Calculated properties

Q: What does harmonic transition-state theory on r²SCAN+rVV10//rev-vdW-DF2 give for the reaction Pt(CH3)3(Cp)* → Pt(cyclo[CCHCHCHCH])(CH3)3* + H* on Si-terminated PtSi(011) (axes b < a < c) precovered with 15.8 Si per nm² (supercell area of 1.58 nm²) (remark: the same calculation in rev-vdW-DF2 missed its lab check on clean surfaces' barriers; the search may have missed a lower arrangement of the layer; the barrier may be far too high, as the top wasn't joined to the reactant; no saddle, as the path falls straight to the products; may be too fast, as any rise to the separated fragments isn't counted)?
A: The log10 of the forward rate constant in s⁻¹ (200 °C) is 6.1, the log10 of the forward rate constant in s⁻¹ (300 °C) is 7.3, the log10 of the forward rate constant in s⁻¹ (400 °C) is 8.1 and the log10 of the reaction probability per collision from the gas (300 °C) is -5.2.

Task: estimate the optB88-vdW//rev-vdW-DF2 result for the reaction AlH3(N(CH3)3)* → AlH3* + N(CH3)3* on Ir(111) precovered with 1.9 hfac per nm² (1.61 nm² cell, hfac: hexafluoroacetylacetonate) (remark: the same calculation in rev-vdW-DF2 missed its lab check on clean surfaces' barriers; the barrier may be too high, as the path starts above the reactants' lowest state; only an estimate, as no saddle converged; the clean surface's value is doubtful; the clean surface's cell may differ in width; further bonds break past the saddle).
Answer: energy of the transition state less that on the clean surface, both relative to the gas -0.04 eV

Q: What does PBEsol on HSE06 geometries give for substitutional sulfur adjacent to an oxygen interstitial defect in diamond-cubic Ge (at the measured lattice, charge +1, spin 1/2, about C1 symmetry, nucleus: Ge with 4 Ge at 2.44 to 2.45 Å, 3.94 Å from the atom with the most spin) (remark: the isotropic part lacks core polarization)?
A: The isotropic ⁷³Ge hyperfine coupling a is -19.1 MHz and the axial ⁷³Ge hyperfine coupling b (A∥ = a + 2b) is -0.95 MHz.

Task: estimate the HSE06 ΔSCF on r²SCAN+rVV10 geometries result for a Zr atom (in C9H24N3Zr; bonded to 3 N, and to 3 O of the surface) of the adsorbed product of the step O-H* + Zr(NEtMe)4 → O-Zr(NEtMe)3* + HNEtMe on (001)-oriented monoclinic ZrO2 after surface hydroxylation (7.5 × 10¹⁴ OH/cm² in bridging sites) (adsorbed at a surface density of 0.93 × 10¹⁴ per cm²) (remark: not checked against measurements; the product may have lower forms; less sure for a transition metal in a compound).
Answer: core-level Zr 3d5/2 binding-energy shift (relative to Zr bonded to 4 N in gaseous Zr(NEtMe)4) 0.54 eV

Task: estimate the r2SCAN result for interstitially incorporated Be in amorphous Ru50Ta50 (seeded in the largest open-volume sites and relaxed, site-averaged) (remark: a learned potential made the glass).
Answer: magnetic moment of Be (at the easiest hop's saddle) 0 μB and distance from Be to its nearest atom (at the easiest hop's saddle) 2.21 Å

Task: estimate the r2SCAN result for a Si dangling bond (backed by three Si) near the interface of SiO2 on Si(001) (0.7 Å into the Si from interface 2, total charge +1, reaction: Si-H → bare Si + H in a nearby bond) (remark: one path at one site in one model; the products have a lower arrangement; only H's modes are counted; the same calculation in HSE06 missed its lab check).
Answer: zero-point correction to the forward barrier (with hydrogen) -0.066 eV, zero-point correction to the forward barrier (with deuterium) -0.047 eV, zero-point correction to the reverse barrier (with hydrogen) -0.088 eV, zero-point correction to the reverse barrier (with deuterium) -0.062 eV, zero-point correction to the reaction energy (with hydrogen) 0.022 eV and zero-point correction to the reaction energy (with deuterium) 0.015 eV

Task: estimate the r2SCAN result for the recoil ejection of F from the surface of initially bare diamond(100), with symmetric dimers (2×1), then modified (added F: 2.0 per nm²) (primary knock-on atom F in the topmost position, 1 F–C bond to the slab, directed along the normal toward vacuum, 1.01 nm² cell, 0 K).
Answer: length of its F-C bond to the surface (before the kick) 1.38 Å and Bader charge of the kicked F (before the kick) -0.66 e

Q: What does RPBE on r²SCAN geometries give for interstitial Cr in V2N (P-31m) (remark: not checked against measurements)?
A: The solution energy (against bulk Cr) is 4.39 eV.

Q: What does RPBE give for C_Si at the coincidence interface of tetragonal MoSi2(110) with elemental Ru(0001) (1 solute per 1.24 nm², 7:19 surface unit cell match, twist angle 4.2°, Ru strain 1.6% and 1.3%) (remark: the same calculation in r2SCAN missed its lab check; an idealized interface, with no sites tried inside the Ru; the conductor would break within itself first)?
A: The Rice-Wang change in the work of separation per solute atom (negative if embrittling) (solute on the Ru fracture surface) is -1.26 eV.

Q: What does r²SCAN on HSE06 geometries give for a titanium-for-hafnium substitution adjacent to a fluorine interstitial defect in monoclinic HfO2 (P2_1/c) (charge -2, spin 1/2, about C1 symmetry, nucleus: Hf with 7 O at 2.04 to 2.25 Å, 3.47 Å from the atom with the most spin)?
A: The net spin on the atom (in its Voronoi cell) is 0.004 electrons.

Q: What does rev-vdW-DF2 give for Si2H6 on δ-Ni2Si(100) in the b < a < c setting, Ni-terminated, precovered with PF3 (2.9 nm⁻²) (supercell area of 1.05 nm²) (remark: the layer rearranges into a higher form than its reference, and a lower one may exist; it may split as it lands)?
A: The net Bader charge on the adsorbate is 0.10 e, the work function change on adsorption is -0.22 eV and the highest harmonic wavenumber of the adsorbate is 2138 cm-1.

Q: What does LAK on r²SCAN geometries give for an O atom (bonded to 3 In and 1 Ga; 2.73 Å from the defect) (the lower in coupling of 2 such) at an O vacancy (charge +2; the missing O was bonded to 4 In; nearest metals In at 2.2 Å, In at 2.6 Å, In at 2.7 Å, In at 3.1 Å and In at 3.6 Å) in amorphous indium gallium zinc oxide with an atomic ratio of In:Ga:Zn = 3:1:1 (remark: such values missed their lab check; a learned potential made the glass)?
A: The quadrupole coupling C_Q of ¹⁷O is -2.59 MHz.